Calculated properties

Compound; Space group; Theory; Result
Ba6As3P; P21/c; r2SCAN+rVV10 shifted to the HSE06 gap; "refractive index in the long-wavelength limit 2.75; ε_inf 7.55; index of refraction at 589 nm 3.58; long-wavelength Δn 0.077; birefringence Δn at 589 nm 0.304; direct optical absorption onset E_onset at 1 μm⁻¹ 1.62 eV"
Bi3SbO7; C2221; r2SCAN shifted to the HSE06 gap; "refractive index in the long-wavelength limit 2.32; ε_inf 5.40; index of refraction at 589 nm 2.42; long-wavelength Δn 0.035; birefringence Δn at 589 nm 0.034; Abbe number 18"
C24H24CoN6O4; P-1; r2SCAN+rVV10 shifted to the HSE06 gap; "refractive index in the long-wavelength limit 1.73; ε_inf 2.99; index of refraction at 589 nm 1.76; long-wavelength Δn 0.221; birefringence Δn at 589 nm 0.237; Abbe number 35"
CaH2At2; C2/m; r2SCAN+rVV10 shifted to the HSE06 gap; "refractive index in the long-wavelength limit 1.92; ε_inf 3.70; index of refraction at 589 nm 1.99; long-wavelength Δn 0.062; birefringence Δn at 589 nm 0.074; Abbe number 19"
Cs2RbSn2Br7; I4/mmm; r2SCAN+rVV10 shifted to the HSE06 gap; "refractive index in the long-wavelength limit 2.22; ε_inf 4.94; index of refraction at 589 nm 2.46; long-wavelength Δn 0.259; birefringence Δn at 589 nm 0.236; direct optical absorption onset E_onset at 1 μm⁻¹ 1.34 eV"
Sr3AlHO4; I4/mcm; r2SCAN shifted to the HSE06 gap; "refractive index in the long-wavelength limit 1.81; ε_inf 3.29; index of refraction at 589 nm 1.84; long-wavelength Δn 0.005; birefringence Δn at 589 nm 0.005; Abbe number 44"
Ag2HfS3; Cmce; r2SCAN shifted to the HSE06 gap; "refractive index in the long-wavelength limit 2.88; ε_inf 8.27; index of refraction at 589 nm 3.28; long-wavelength Δn 0.164; birefringence Δn at 589 nm 0.320; direct optical absorption onset E_onset at 1 μm⁻¹ 2.31 eV"
K2Sc2PaSe6; C2/m; r2SCAN+rVV10 shifted to the HSE06 gap; "refractive index in the long-wavelength limit 2.29; ε_inf 5.24; index of refraction at 589 nm 2.37; long-wavelength Δn 0.236; birefringence Δn at 589 nm 0.256; direct optical absorption onset E_onset at 1 μm⁻¹ 1.85 eV"
MnAlCrO4 spinel; Imma; r2SCAN+U shifted to the HSE06 gap; "refractive index in the long-wavelength limit 1.96; ε_inf 3.84; index of refraction at 589 nm 2.00; long-wavelength Δn 0.042; birefringence Δn at 589 nm 0.046; Abbe number 33"
TlCa2BiCl8; P2/m; r2SCAN shifted to the HSE06 gap with spin–orbit coupling; "refractive index in the long-wavelength limit 1.90; ε_inf 3.62; index of refraction at 589 nm 1.97; long-wavelength Δn 0.015; birefringence Δn at 589 nm 0.011; direct optical absorption onset E_onset at 1 μm⁻¹ 3.56 eV"
C10H13ClN2O3S; P21; r2SCAN+rVV10 shifted to the HSE06 gap; "refractive index in the long-wavelength limit 1.69; ε_inf 2.86; index of refraction at 589 nm 1.72; long-wavelength Δn 0.151; birefringence Δn at 589 nm 0.175; Abbe number 31"
LaAuTe2; Pm; r2SCAN+rVV10 shifted to the HSE06 gap; "refractive index in the long-wavelength limit 3.52; ε_inf 12.4; index of refraction at 589 nm 4.23; long-wavelength Δn 0.625; birefringence Δn at 589 nm 0.903; direct optical absorption onset E_onset at 1 μm⁻¹ 0.91 eV"
Ag2FeSiS4; Pc; r2SCAN shifted to the HSE06 gap; "refractive index in the long-wavelength limit 2.30; ε_inf 5.31; index of refraction at 589 nm 2.40; long-wavelength Δn 0.045; birefringence Δn at 589 nm 0.051; Abbe number 15"
Rb4Ce3YS8; R-3m; r2SCAN+rVV10 shifted to the HSE06 gap; "refractive index in the long-wavelength limit 1.99; ε_inf 3.98; index of refraction at 589 nm 2.05; long-wavelength Δn 0.086; birefringence Δn at 589 nm 0.100; Abbe number 24"
CrVO3; R-3; r2SCAN+U shifted to the HSE06 gap; "refractive index in the long-wavelength limit 2.34; ε_inf 5.47; index of refraction at 589 nm 2.48; long-wavelength Δn 0.061; birefringence Δn at 589 nm 0.126; Abbe number 8.0"
RbCdPuBr6; P-31c; r2SCAN+rVV10 shifted to the HSE06 gap; "refractive index in the long-wavelength limit 1.71; ε_inf 2.93; index of refraction at 589 nm 1.74; long-wavelength Δn 0.026; birefringence Δn at 589 nm 0.030; Abbe number 40"